{"compound": "LiBiSe2", "space_group": "R-3m, #166", "method": "DD-r²SCANH with spin-orbit coupling", "minimum direct energy gap less the fundamental gap with the dielectric-dependent hybrid DD-r²SCANH [eV]": 0.00}